First-principles data

Formula, Space group, Case, Theory, Remark, Result
Au2Al, Cmc21, "(010) surface, 13.3 Å film", PBEsol, -, density of states within about 0.2 eV of the Fermi level 0.253 states/eV per atom
antiperovskite Co3InN, -, -, r2SCAN, -, density of states within about 0.4 eV of the Fermi level 0.413 states/eV per atom; spin polarisation near the Fermi level -53.34 %; largest spin moment on one atom 1.125 μB
Ca2HfPbO6, P2_1/c, -, DD-RSH-CAM, -, calculated widest gap near the Fermi level 5.129 eV; calculated gap between filled and empty levels 5.129 eV
SrAgCuGe2, I-4m2, "Ag(i)^×, 25-atom supercell", PBEsol, -, density of states within about 0.4 eV of the Fermi level 0.305 states/eV per atom
Co2Fe, I4/mcm, -, PBEsol, -, net moment 1.56 μB/atom
Mo2ReSe6, Cm, -, rVV10, -, energy of formation -0.40 eV/atom
LaCu4In, F-43m, "Vac(La)^×, 24-atom supercell, elemental reference states", PBEsol, -, defect formation energy 2.29 eV
SnPt2O6, C2/m, -, r2SCAN+D3(BJ), -, energy of formation -0.97 eV/atom
Ti3B3N, Cmcm, "(001) facet, 7.5 Å thick film", HISS, doubtful: it includes the strain energy of another functional's geometry, surface energy 3.65 J/m2
Sc3Ta2NbC6, -, "(010) film, t_film ≈ 14 Å, surface ∥ parent {11-20}_hex, Zr replacing the outermost Sc", r2SCAN, -, calculated band gap 0.00 eV
SnS (tin monosulfide), I4/m, "(100) facet, 11.1 Å thick film", MS-PBEl, doubtful: it includes the strain energy of another functional's geometry, surface energy 0.02 J/m2
YTe2, P4/nmm, "(100) surface, 6.6 Å film", HSE06, doubtful: it includes the strain energy of another functional's geometry, surface energy 0.65 J/m2